DFT results

Task: estimate the DFT (r2SCAN) result for Ba1 Ga2 Mg1 P4 Sr1 (space group Cm, #8).
Answer: average P-site bond length (first coordination sphere) 2.477 angstrom

Task: estimate the HSE06+D3 result for C7H6P2 (space group P21, #4).
Answer: average P-site bond length (first coordination sphere) 1.758 angstrom

Q: What does r²SCAN+D3(BJ) give for C4H9P7 (space group P21/m, #11) (remark: doubtful: the result may have an error that comes from the set-up or the analysis)?
A: The average P-site bond length (first coordination sphere) is 2.080 angstrom.